Computed values

Formula & Symmetry & Case & Theory & Remark & Result \\
\hline
TiZr$_{3}$S$_{8}$ & R$\bar{3}$m, #166 & - & r2SCAN+D3(BJ) & without LO-TO splitting & maximum zone-center phonon frequency (no LO-TO splitting) 340 1/cm \\
HfPtNiZn & Imm2 & - & SG4 & - & D(E) averaged from about 0.4 eV below to about 0.4 eV above E$_{F}$ 0.586 states/eV per atom \\
AlIn$_{3}$P$_{3}$Sb & R3m, #160 & with the lattice vectors of In$_{3}$AlAs$_{3}$Sb & r2SCAN & - & lowest zone-center optical phonon frequency (negative if imaginary) 38.49 1/cm \\
Al$_{6}$BAs$_{7}$ & R3m, #160 & - & LDA & - & calculated bandgap energy 0.43 eV \\
SnIrZrLi & F$\bar{4}$3m, #216 & - & mTASK & - & electron effective mass 0.50 m_0 \\
AlGaNP & R3m, #160 & - & MACE-MPA-0 (machine-learned potential) & - & cell volume per atom 15.9 A^3/atom \\
InVO2 & R-3m & - & r2SCAN & - & a 2.990 Å; c-axis length 20.10 Å; density 6.331 g/cm3; average nearest-neighbor distance 2.089 Å; shortest O–neighbor distance in the first coordination shell 2.014 Å; distance from oxygen to the furthest atom in its first coordination sphere 2.014 Å \\
CdGe$_{3}$I$_{8}$ & R$\bar{3}$m, #166 & - & TPSS & - & calculated bandgap energy 1.90 eV \\
SnGe$_{2}$Si$_{2}$ & Imm2, #44 & - & PBEsol & - & cell volume per atom 23.7 A^3/atom \\
NbBe$_{5}$O$_{6}$ & C2/m, #12 & - & SevenNet-l3i5 (machine-learned potential) & - & lowest zone-center optical phonon frequency (negative if imaginary) -326.7 1/cm \\
InAsO$_{4}$ (indium(III) arsenate) & Cmcm, #63 & - & PBEsol & without LO-TO splitting & maximum zone-center phonon frequency (no LO-TO splitting) 871 1/cm \\
Tl$_{2}$YLaS$_{4}$ & P2/m, #10 & - & DSH & - & calculated bandgap energy 2.56 eV \\